Computed values

| Compound | Space group | Case | Theory | Calculated energy band gap [eV] |
|---|---|---|---|---|
| hafnium germanate (HfGeO4) | #65 | [010] axis strained uniaxially by +1.5% | HSE06@PBE | 3.2 |
| Fe2PtPd | #65 | using the Fe2PtNi cell parameters | WC | 0.0 |